Within HSE, a 2D sheet of monoclinic Cl2O2Pb2Sr (C2/m) (thickness of 3 layers) is found to have a calculated minimum direct band gap of 3.609 eV.